Calculated properties

crystal	case	method	remark	stable defect charge at EF − EV = 0, with EV that of a-In₃GaZn₂O₈ [e]	thermodynamically stable charge state for EF at the a-In₃GaZn₂O₈ CBM [e]
oxygen-vacancy–nitrogen complex near the interface of an amorphous Al₂O₃ film on amorphous In₃GaZn₂O₈	6.7 Å from interface 2 on the amorphous In₃GaZn₂O₈ side	TASK	one site in one model; shallow levels aren't counted; includes a wider rearrangement of the stack	4	-1
Mg_In + H near the interface of amorphous HfO₂ on amorphous In₃GaZn₂O₈	3.2 Å from interface 1 on the amorphous In₃GaZn₂O₈ side	HISS	one site in one model; shallow levels aren't counted	2	0.00